Calculated properties

## Ir<sub>2</sub>Rh<sub>3</sub>Co<sub>5</sub> (space group P3m1)
LDA results
DOS within ~0.4 eV of E<sub>F</sub>: 1.256 states/eV per atom
spin polarisation near the Fermi level: -2.04 %
maximum spin magnetic moment on a single atom: 1.609 μ_B